Computed values

[PBEsol on r2SCAN geometries] orthorhombic Hf0.5Zr0.5O2 between W(001) electrodes with 6.0 more O per nm², Al on W's site (0.6 Å outside the electrode's outer plane that the polarization points towards; nearest its centre are Al at 0.0 Å, O at 1.8 Å and O at 1.8 Å) in a stack (remark: atoms' shifts narrowly missed their lab check; one small model of the interface; the stack has a lower, rebuilt form): initial-state ΔBE(Zr 3d) due to the defect (single atom, lower ΔBE of 2 site types 3.1 Å from defect center) = 0.19 eV, initial-state contribution to the defect-induced Zr 3d binding-energy shift ΔE_B of an individual atom 3.1 Å from the defect center (algebraically higher of 2 distinct shifts at that distance) = 0.43 eV, initial-state W 4f BE with the defect minus that without it, for one atom 3.1 Å from the defect center = -0.09 eV, initial-state O 1s BE with the defect minus that without it, for one atom 3.1 Å from the defect center = 0.11 eV, initial-state W 4f BE with the defect minus that without it, for one atom 3.3 Å from the defect center = -0.25 eV, initial-state W 4f BE with the defect minus that without it, for one atom 3.4 Å from the defect center = 0.18 eV
[r2SCAN on HSE06 geometries] beta-Si3N4 in P63/m, Nb on Si's site, charge 0, spin 1/2, about Cs symmetry, nucleus: Si with 4 N at 1.71 to 1.76 Å, 3.0 Å from the atom with the most spin, mean of 2 alike: Voronoi spin population of the atom = 0.019 electrons
[rev-vdW-DF2] bare hexagonal La2O3(0001), ordered monolayer of C6H6O (R-OH → RO* + H*, R = phenyl, H* on a surface anion), 4.99 molecules per nm², 2 per cell (remark: this kind of calculation missed its lab check; such tilts were far too large; includes a rearrangement of the surface): mean chain tilt from the substrate normal = 15 deg
[GGA-PBEsol] bare rutile-type SnO2(110), band of the Hf-Cl stretch of Cl bonded to Hf (one mode per cell) at the reacting site after the step HfCl4 → HfCl3* + Cl*, simulation cell of 1.3 nm² (remark: such values missed their lab check in r2SCAN+rVV10; the product may have lower forms): harmonic vibrational frequency = 397 cm^-1
[r2SCAN+rVV10] hydroxylated monoclinic HfO2(001), with 7.6 bridging OH per nm², band of the bend of OH bonded to two Hf (mixed with the antisymmetric Hf-O stretch of OH bonded to two Hf; symmetric Hf-O stretch of OH bonded to two Hf; the 4th highest in wavenumber of 5 such; one mode per cell) at the reacting site before the step O-H* + HfCl4 → O-HfCl3* + HCl, 1.1 nm² cell (remark: not checked against measurements; less sure, as it couples to atoms that were held): infrared intensity I_⊥ (per cell, field perpendicular to the surface plane) = 0.8 km/mol
[HSE] θ-Al2O3, nitrogen at the oxygen position neighboring gallium at the aluminum position, most stable geometry for each charge state (remark: the supercell may bias an open shell's anisotropy; not checked against measurements): formation energy sensitivity to equibiaxial tensile strain in the (001) plane for the defect with charge 0, ∂E_form/∂ε = -122 meV/%, strain coefficient of the formation energy for uniaxial stress along [100], tension positive, charge state q = 0 = -41 meV/%
[GGA-PBEsol] H–Si(100)(2×1) with one Si–H bond per dimer atom, band of the bend of SiH bonded to three Si (6 modes per cell) at the reacting site before the step Si-H* + Hf(NEtMe)4 → Si-Hf(NEtMe)3* + HNEtMe, simulation cell of 1.2 nm² (remark: not checked against measurements): infrared intensity I_⊥ (per cell, field perpendicular to the surface plane) = 0.4 km/mol
[LAK on r2SCAN geometries] am-Ga2O3, O atom (bonded to 3 Ga; 2.86 Å from the defect) (the lower in coupling of 2 such) at interstitial H (charge +1; as a hydroxyl; nearest metals Ga at 2.5 Å, Ga at 2.5 Å, Ga at 2.8 Å, Ga at 2.9 Å and Ga at 3.2 Å) (remark: such values missed their lab check; a learned potential made the glass; includes a lasting rearrangement of the glass): ¹⁷O quadrupole coupling constant (C_Q) = 4.84 MHz